Simulation summary

When a W substitutional on Ta (W(Ta)) in Co1 Ru1 Ta1 Ti1 [Pmmm, orthorhombic] (1 out of 8) is calculated with TM (remark: doubtful: it includes the strain energy of another functional's geometry), the energy of substitution is 1.01 eV. We ran r2SCAN+SOC on an Au substitutional on Ag (Au(Ag)) (4-fold site) in Ag2 Al2 La1 [Cmme, orthorhombic] (1 out of 12) (remark: doubtful: it includes the strain energy of another functional's geometry) and found that its energy of substitution is -1.10 eV. When a Sb substitutional on Se (Sb(Se)) (site 3 of 3) in Hf2 S1 Se5 Sn1 [Cm, monoclinic] (1 out of 30) is calculated with PET-OMAD-S+D3(BJ) (machine-learned potential), the energy of substitution is 1.73 eV. When an In substitutional on Ti (In(Ti)) in C15 TiCo2 (1 out of 8) is calculated with HSE06, the energy of substitution is 0.94 eV. When a Bi substitutional on Se (Bi(Se)) (next to 1 Ca, 4 Mg and 1 Mn) in Ca1 Mg2 Mn1 Se4 [Fmmm, orthorhombic] (1 out of 16) is calculated with PBEsol, the energy of substitution is 3.04 eV. We ran PBEsol on a Pb substitutional on Hg (Pb(Hg)) in beta-HgS [F-43m, cubic] (1 out of 16) (remark: doubtful: it includes the strain energy of another functional's geometry) and found that its energy of substitution is -0.05 eV. When a Se substitutional on Si (Se(Si)) in Mg2 O4 Si1 [P-3m1, trigonal] (1 out of 6) is calculated with LAK (remark: doubtful: it includes the strain energy of another functional's geometry), the energy of substitution is 8.62 eV. We ran WC on Cr substituting for V (8-fold site) in V5BGe3 [P63/mcm] (1 in 20) (remark: doubtful: it includes the strain energy of another functional's geometry) and found that its energy of substitution is 0.73 eV. We ran PET-OMat-S (machine-learned potential) on a Cu substitutional on Ni (Cu(Ni)) in Fe1 Mn1 Ni1 Pt1 [Imm2, orthorhombic] (1 out of 8) and found that its energy of substitution is 0.21 eV. When a Fe substitutional on Cu (Fe(Cu)) (site 3 of 4) in Cu6 Hf1 Zr1 [Pmm2, orthorhombic] (1 out of 24) is calculated with PBEsol, the energy of substitution is 0.48 eV. When a Mg substitutional on Ag (Mg(Ag)) in Ag1 Bi1 Sn1 [F-43m, cubic] (1 out of 8) is calculated with LAK (remark: doubtful: it includes the strain energy of another functional's geometry), the energy of substitution is -0.61 eV. We ran LDA on a Cl substitutional on Se (Cl(Se)) (next to 1 Mg, 3 Pb and 2 Sn) in Mg1 Pb2 Se4 Sn1 [P-1, triclinic] (1 out of 16) (remark: doubtful: it includes the strain energy of another functional's geometry) and found that its energy of substitution is -0.25 eV. We ran r2SCAN on a Mo substitutional on Ta (Mo(Ta)) in Si1 Ta2 [I4/mcm, tetragonal] (1 out of 16) and found that its energy of substitution is 0.47 eV. We ran MS0 on a S substitutional on O (S(O)) (next to 2 Al, 1 Mg and 1 Zn) in Al4 Mg1 O8 Zn1 [R3m, rhombohedral] (1 out of 16) (remark: doubtful: it includes the strain energy of another functional's geometry) and found that its energy of substitution is 5.49 eV. We ran HSE06+D3(BJ) on a P substitutional on Se (P(Se)) (site 4 of 4) in Se4 Sn1 Zr1 [Cmc21, orthorhombic] (1 out of 24) (remark: doubtful: it includes the strain energy of another functional's geometry) and found that its energy of substitution is 1.54 eV. We ran r2SCAN+D3(BJ) on a P substitutional on Se (P(Se)) (site 4 of 6) in S4 Se6 Sn4 Zr1 [P3m1, trigonal] (1 out of 18) and found that its energy of substitution is 2.10 eV. We ran HSE06 on a Ba substitutional on Ca (Ba(Ca)) in Ca1 Ge2 O5 [P-1, triclinic] (1 out of 4) and found that its energy of substitution is 1.15 eV. We ran r2SCAN on a Nb substitutional on Ta (Nb(Ta)) in Cu1 Se4 Ta4 Te4 [I-4m2, tetragonal] (1 out of 8) and found that its energy of substitution is -0.29 eV. We ran SevenNet-l3i5 (machine-learned potential) on Re substituting for Co (12-fold site) in Co2Al5 [P63/mmc] (1 in 8) and found that its energy of substitution is 0.57 eV. When a Ca substitutional on La (Ca(La)) (14-fold site) in Ag1 La5 Pb3 [P63/mcm, hexagonal] (1 out of 20) is calculated with r2SCAN+SOC (remark: doubtful: it includes the strain energy of another functional's geometry), the energy of substitution is -0.03 eV. We ran HSE06 on Sn substituting for As in Ba2As [I4/mmm] (1 in 10) and found that its energy of substitution is 1.04 eV. When a Br substitutional on Se (Br(Se)) (site 1 of 5) in Hf3 S3 Se5 Zr1 [P1, triclinic] (1 out of 10) is calculated with SevenNet-0+D3(BJ) (machine-learned potential), the energy of substitution is -0.49 eV. We ran rev-vdW-DF2 on a Se substitutional on Bi (Se(Bi)) in Ba2 Bi1 Li2 Sb1 [P-6m2, hexagonal] (1 out of 4) and found that its energy of substitution is -1.01 eV. We ran r2SCAN on a P substitutional on N (P(N)) (site 4 of 5) in C1 N5 O2 Rb1 [P1, triclinic] (1 out of 20) and found that its energy of substitution is -4.67 eV.